First-principles data

Task: estimate the r²SCAN result for the Hg(B) defect in Mg3BN3 (P4/mmm) (1 out of 8) (remark: doubtful).
Answer: ΔE_sub 5.0 eV

Task: estimate the r²SCAN result for ZrTa2WC4(100) surface (I-4m2) (thickness t = 8.9 Å).
Answer: mean NN distance 2.135 Å, film thickness t from the outermost nuclear positions 6.888 Å and shortest interatomic distance 1.973 Å

Task: estimate the r2SCAN-L result for Ca substituting for Y (site 1 of 3) in Y3Sc2In2N7 (R3m) (1 in 9) (remark: doubtful: it includes the strain energy of another functional's geometry).
Answer: ΔE_sub 2.3 eV

Q: What does HSE06 give for TiTa2Se4 (C2/m)?
A: The N(E) within ~0.2 eV of E_F is 0.125 states/eV per atom, the spin polarisation near the Fermi level is -29.84 % and the largest atomic spin magnetic moment is 1.267 Bohr magnetons.

Task: estimate the r²SCAN result for YS2 (C2/m).
Answer: ΔE_f -2.0 eV per atom

Q: What does LDA give for MgPd5Ga2 (I4/mmm)?
A: The N(E) within ~0.4 eV of E_F is 0.273 states/eV per atom.

Task: estimate the HSE06 result for the neutral V(S) defect (site 5 of 7) in Cd8S7Se (P3m1) (48-atom simulation cell).
Answer: calculated largest spacing between adjacent energy levels near the Fermi level 1.927 eV and calculated highest occupied to lowest unoccupied eigenvalue gap 1.927 eV

Task: estimate the PBEsol result for HfCu4Zn4 (I4/mmm).
Answer: minimum optical phonon frequency ω_min at the Γ point (imaginary modes negative) 74.69 cm-1